At the r2SCAN+rVV10 level, cation-codoped polar orthorhombic Hf0.5Zr0.5O2 containing Gd (12.5% of cation sites) and Ta (12.5% of cation sites) (stress-free, one quasi-random Hf12Zr12Gd4Ta4O64 cell) shows a mean Bader charge on Gd atoms of 2.20 e, a mean Bader charge on Hf atoms of 2.73 e, a mean Bader charge on Zr atoms of 2.69 e, a mean Bader charge on Ta atoms of 3.03 e and a mean Bader charge on O atoms of -1.34 e.
According to RPBE//rev-vdW-DF2, the reaction CHCH2CCCH* → CH2CCCH* + CH* on Rh(211) (remark: not checked against measurements) has a ΔE_r (each adsorbed species calculated separately) of -0.48 eV.